Formula  Symmetry  experimental value  Functional  Remark  Result
monoclinic CaH4Yb  No. 11  -  HSE06  -  calculated bandgap 2.0 eV
triclinic AsGaO3  No. 2  -  r2SCAN+rVV10  -  formation energy -1.6 eV atom⁻¹
tetragonal CuNaSe  No. 129  -  r2SCAN  -  D_calc 4.93 g/cm³; energy above the convex hull of competing phases 39 meV/atom
tetragonal barium peroxide  -  -  HSE06  -  net spin moment 0.0 μ_B/atom
cubic MoNbTaTi  No. 216  -  r2SCAN+rVV10  -  net spin moment 0.0 μ_B/atom
hexagonal NaNbTe2  No. 194  -  PBEsol  -  formation energy -0.6 eV atom⁻¹
orthorhombic holmium nickelate  No. 62  -  PBE  4f moments left out  largest local moment 0.77 μB; magnetisation μ0M 0.22 T; magnitude of the spin polarisation of the Fermi-level density of states 57 %; magnetic energy difference ΔE = E_other − EFM (lowest-energy other order) 11 meV per magnetic atom
hexagonal La3LiSe5  No. 193  -  r2SCAN  -  net spin moment 0.0 μ_B/atom
Cs2RbInBr6  Fm-3m  -  DD-RSH-CAM with spin-orbit coupling  -  offset of the lowest direct gap above the band gap calculated with DD-RSH-CAM 0.00 eV
hexagonal O6Ta3V  No. 193  -  PBE  -  atomic volume 12 Å^3/atom
Tm4Ag7In5  P-43m  -  PBE  -  formation energy -0.3 eV atom⁻¹
tetragonal Lu2O6ZnZr  No. 115  -  HSE06  -  net spin moment 0.0 μ_B/atom
ZnIn2S4  P21/m  -  r2SCAN+rVV10  -  net spin moment 0.0 μ_B/atom
monoclinic CsLaO4Ti  No. 4  -  HSE06  -  calculated minimum direct band gap 5.46 eV; D_calc 4.15 g/cm³; energy above the convex hull of competing phases 52 meV/atom
orthorhombic Mn2Pt3Sb3Ta  No. 44  -  r2SCAN  -  formation energy -0.6 eV atom⁻¹
TaBO4  I41/amd  -  GW (G0W0 from r2SCAN)  -  calculated bandgap 5.6 eV
orthorhombic CoSiTa  No. 62  -  r2SCAN  -  D_calc 11.38 g/cm³; energy above the convex hull of competing phases -119 meV/atom; cohesive energy of the solid 6.46 eV atom⁻¹; electronic density of states at the Fermi level N(EF) 0.22 per eV per atom
trigonal KO6Os2  No. 162  -  r2SCAN  -  largest local moment 0.81 μB; magnetisation μ0M 0.05 T; magnitude of the spin polarisation of the Fermi-level density of states 21 %; magnetic energy difference ΔE = E_other − EFM (lowest-energy other order) -86 meV per magnetic atom
KTi3Cl6  C2/m  -  r2SCAN+rVV10  -  formation energy -1.8 eV atom⁻¹
triclinic barium tetraphosphate  No. 2  -  PBE  -  formation energy -2.5 eV atom⁻¹
27R-silicon carbide  -  SiC (6H, P63mc): Young's modulus 450 GPa (approximate value); SiC (alpha, P63mc): shear modulus 180 GPa (ceramic, 298 K, sintered, nearly fully dense, B and C sintering aids)  r2SCAN  -  shear modulus 202 GPa; elastic modulus 468 GPa
Bi2O3  Fd-3m  Bi2O3 (phase not stated): band gap 2.8 eV (n-type electrode)  HSE06  -  calculated bandgap 3.8 eV
monoclinic Ba2BiLuO6  No. 12  -  r2SCAN  -  atomic volume 15 Å^3/atom
hexagonal bismuth iodide  No. 193  BiI3 (R-3): cohesive energy 1.62 eV per atom (heats of formation); BiI3 (trigonal, D0_5 type, R-3): density 5.778 g/cm³  r2SCAN+rVV10  -  D_calc 5.54 g/cm³; cohesive energy of the solid 2.20 eV atom⁻¹